crystal	system	theory	remark	result
hydroxylated monoclinic HfO2(001) surface (7.6 bridging OH/nm²)	surface O atom (bonded to O and 3 Hf; 3.4 Å below the adsorbate-free surface's top heavy atom) beside reacted F2 (split into 2 × F (on Hf)), surface concentration Γ = 0.95 nm⁻²	r2SCAN on r2SCAN+rVV10 geometries	other products may be lower	Bader atomic charge q(O) in the electronic ground state -0.76 e
A-type La2O3	N(O)-Zr(La) pair, charge q = -2, host site O (CN 6, d(O–La) = 2.73 Å)	DFT-r2SCAN	-	O Bader charge (mean of 2 atoms, 2.3 Å from defect centre) -1.38 e; La Bader charge (mean of 2 atoms, 2.9 Å from defect centre) 1.95 e; La Bader charge (mean of 2 atoms, 3.1 Å from defect centre) 2.07 e; O Bader charge (mean of 2 atoms, 3.3 Å from defect centre) -1.40 e; average Bader charge of 2 O atoms 3.5 Å from the defect center (lower-valued of 2 types at that distance) -1.43 e; Bader charge of one O atom 3.5 Å from the defect center (higher value of the 2 types at that distance) -1.37 e